DFT results

Crystal	Symmetry	Case	Functional	Remark	Magnetic moment [μB per atom]
Mn4S3Te	Cm	same cell size and shape as Cd4S3Te	DFT (PBEsol)	-	2.50
RuRh4Co5	P4/mmm	-	DFT (PBEsol)	doubtful: it relaxed to a cell whose proportions differ from the given one's by over 8%	1.22
MgFeNi2C	P4/mmm	uniaxial strain ∥ [100]: -1.5%	DFT (LDA)	-	0.00
AgMnInTe3	P1	-1.5% biaxial strain in the (100) plane	r2SCANh	-	0.00
InFeB2O6	R-3	-	PBEsol+U	not the ground state	0.50
VTi2Se6	R-3	-	r2SCAN+D3(BJ)-ATM	-	0.13
BaCrNiAs2	I-4m2	(100) biaxial strain, ε = +1.2%	DFT (r2SCAN)	doubtful	0.40
1T-VSe2	-	(0001) biaxial strain, ε = -1.6%	r2SCAN+D3(BJ)+SOC	-	0.36
MgCeSn	I4/mmm	-	DFT (LDA)	-	0.27
MnIr2	Cmmm	uniaxial strain ∥ [010]: +3.6%	r2SCAN+rVV10	-	0.93
Ni5Sn	Cmmm	-	r2SCAN+rVV10	-	0.33
MnHfBr6	R-3	-	DFT (PBEsol)	-	0.00